- CdCu2SnTe3Se (No. 8): HSE06 formation energy from the elements -0.38 eV per atom
- CuAuS4Cl2 (No. 5): SevenNet-0+D3(BJ) (machine-learned potential) formation energy from the elements -0.25 eV per atom
- Hf2Ti2Ru (R-3m): r2SCAN formation energy from the elements -0.40 eV per atom
- TiTaNb2Ge2 (No. 99): r2SCAN formation energy from the elements -0.45 eV per atom